DFT results

| Crystal | Symmetry | Method | ΔHf [eV per atom] |
|---|---|---|---|
| PdHf4Zr3O16 | P1 | r2SCAN | -3.3 |